Computed values

## CHCHCCHCHCHC on Rh(100)
rev-vdW-DF2 results
shortest adsorbate-to-substrate C–Rh bond distance: 2.01 Å
maximum C-C bond length within the adsorbate: 1.46 Å